{"compound": "baddeleyite (zirconia)", "system": "germanium replacing zirconium complexed with gallium replacing zirconium (Ge_Zr–Ga_Zr), net charge -1 e", "method": "r2SCAN", "net Bader charge of one oxygen atom located 1.2 Å from the centre of the defect [e]": -1.30, "q_Bader(O) averaged over 2 atoms 2.1 Å from the defect center [e]": -1.29, "net Bader charge of one oxygen atom located 2.4 Å from the centre of the defect [e]": -1.29, "net Bader charge of one oxygen atom located 2.7 Å from the centre of the defect [e]": -1.34, "q_Bader(O) averaged over 2 atoms 2.9 Å from the defect center [e]": -1.34, "net Bader charge of one zirconium atom located 3.0 Å from the centre of the defect [e]": 2.67}
{"compound": "corundum-type gallium oxide", "system": "iron replacing gallium (Fe_Ga), q = +2, S = 3/2, n_def = 1×10²⁰ cm⁻³, without phonon–carrier scattering, orientational average", "method": "r2SCAN + T-matrix and Boltzmann transport", "remark": "this method missed its lab check on dopants that give free carriers; the defect's scattering is probably a little low; leaves out scattering by the defect's spin or reorientation", "κL reduction at 300 K [%]": 9.4, "added lattice thermal resistivity Δ(1/κL) at 300 K [m K/kW]": 6.4}
{"compound": "amorphous In-Ga-Zn oxide (In:Ga:Zn = 1:3:2)", "system": "O atom (of a hydroxyl; neighbours Zn at 2.04 Å (which has 4 O), Ga at 2.13 Å (6 O), In at 2.47 Å (5 O); H at 0.971 Å; 0.97 Å from the defect) at interstitial H (charge -1; as a hydroxyl; nearest metals Zn at 2.4 Å, Ga at 2.4 Å, In at 2.7 Å, Zn at 2.8 Å and Zn at 2.8 Å)", "method": "LAK ΔSCF on r2SCAN geometries", "remark": "a learned potential made the glass; metals trap two of the electrons, and in HSE06 such forms are almost never as stable as charge +1; without the cell's charged background, about 0.2 eV higher per unit of positive charge", "O 1s core-level binding energy shift relative to the O average in the defect-free film [eV]": 1.26}
{"compound": "TaC (tantalum carbide)", "space_group": "Fm-3m", "system": "pure shear stress on the (001) plane in the [110] direction", "method": "r2SCAN", "remark": "not checked against measurements; in r2SCAN an instability sets in before the peak", "γ_eng at τ_peak [%]": 25.7}